Computed values

Q: What does r²SCAN give for Rb2LiInF6 [Fm-3m] (remark: without LO-TO splitting)?
A: The highest Γ-point phonon frequency is 496 1/cm.

Q: What does PET-OMat-S (machine-learned potential) give for NaAlSnTe4 [No. 82]?
A: The enthalpy of formation is -0.46 eV atom⁻¹.